r2SCAN with spin-orbit coupling, ΔSCF scaled to measurement run on sodium hafnate [C2/m] finished: Bi³⁺ A-band absorption energy = 3.84 eV
r2SCAN with spin-orbit coupling, ΔSCF scaled to measurement run on CsSrH3 [Pm-3m] finished: Bi³⁺ A-band absorption energy = 2.64 eV